{"compound": "ScInAl2N4", "space_group": "I-4", "system": "+2.4% uniaxial strain along [001]", "method": "DFT (PBEsol)", "calculated lowest direct bandgap [eV]": 2.728}
{"compound": "Ga2BP3", "space_group": "Cc", "method": "DFT (PBE)", "average volume per atom [A^3/atom]": 17}